Simulation summary

| crystal | space group | case | functional | remark | result |
|---|---|---|---|---|---|
| W2TiGeSi5 | #107 | +3% biaxial strain in the (001) plane | PBE | - | density of states within about 0.2 eV of the Fermi level 0.259 states/eV per atom |
| HfTi3Si4 | P21/m | P21/m order with 30% unlike pairs | r²SCAN | - | volume 15.3 Å³ per atom |
| MgPbSSe | #160 | - | SevenNet-0 (machine-learned potential) | without LO-TO splitting | top optical phonon 215 cm⁻¹ |
| Cd2Zn6S7Se | Cm | +1.5% biaxial strain in the (010) plane | PET-MAD-S 1.6 (machine-learned potential) | - | volume 21.7 Å³ per atom |
| WReS3Te | #156 | - | PET-OMat-S (machine-learned potential) | doubtful: it includes the strain energy of another functional's geometry | energy of formation -0.30 eV per atom |
| ordered Ta0.5Nb0.5N | #187 | - | SCAN | - | calculated band gap 0.00 eV |
| GeSi2N4 | #160 | at 8 GPa | GFN1-xTB (tight binding) | - | volume 9.1 Å³ per atom |
| B20 CoSi | - | - | MACE-MPA-0+D3(BJ) (machine-learned potential) | - | volume 10.4 Å³ per atom |
| LiAgF2 | #166 | -2% uniaxial strain along [1-100] | PBE0@PBE | - | calculated smallest direct gap 5.640 eV |
| SnMo2Te6 | #164 | - | r2SCAN+rVV10 | doubtful: it includes the strain energy of another functional's geometry | energy of formation -0.01 eV per atom |
| SiO2 | #180 | - | non-SCC DFTB (tight binding) | - | lowest optical phonon at the zone centre (negative if imaginary) -50.39 cm⁻¹ |
| Cs2CuAlBr6 | Fm-3m | - | PBE | - | lowest optical phonon at the zone centre (negative if imaginary) -55.87 cm⁻¹ |
| TiO | Fm-3m | - | r²SCAN | - | density of states within about 0.2 eV of the Fermi level 0.629 states/eV per atom; mean Fermi velocity 5.739 10⁵ m/s |
| WSeTe | - | atomically thin sheet, +1% uniaxial strain in its plane, at right angles to a shortest lattice vector | MACE-MPA-0 (machine-learned potential) | - | energy relative to the unstrained cell 1.075 meV/atom; uniaxial stress, positive in tension 1.014 N/m |
| YNbSe2Te2 | P-6m2 | - | r2SCAN+D3(BJ) | - | energy of formation -0.93 eV per atom |
| ordered PbHg0.5Zn0.5S2 | #8 | - | LDA | - | hole mass (harmonic mean over directions) 1.008 m_e |